Compound & Case & Functional & Remark & Result \\
\hline
an O vacancy with added H and F near the interface of amorphous HfO2 on amorphous InGaZn4O7 & 0.6 Å into the amorphous InGaZn4O7 from interface 1 & HISS & one site in one model; one charge is only metastable; the same calculation in HSE06 missed its lab check & (+2/+1) charge transition level above the VBM of amorphous InGaZn4O7 6.29 eV \\
decomposition of surface-bound CHCHC to surface-bound CHC and CH on silicon-terminated tetragonal WSi2(112) & - & rev-vdW-DF2 & not checked against measurements; the surface itself rearranges & reaction energy for separately adsorbed reactants and products 0.10 eV \\
hydroxylated (-111)-oriented monoclinic HfO2 surface with 2.3 × 10¹⁴ terminal and 2.3 × 10¹⁴ bridging OH per cm² & loss peak (mostly the O-H stretch of OH bonded to Hf) in the infrared difference spectrum (after less before, reacting groups only, field normal to the surface, 20 cm-1 line width) of the step O-H* + ZnEt2 → O-ZnEt* + C2H6, cell area 1.3 nm² & r2SCAN+rVV10 & not checked against measurements; the product may have lower forms & IR intensity loss per cell (equivalent single line of the same peak height) 13 km/mol \\
reaction MoO(acac)2(OH)* → MoO(acac)2* + OH* on Mo(110) & acac: acetylacetonate & optB88-vdW//rev-vdW-DF2 & the same calculation in rev-vdW-DF2 missed its lab check & forward activation barrier from the adsorbed reactant 0.62 eV \\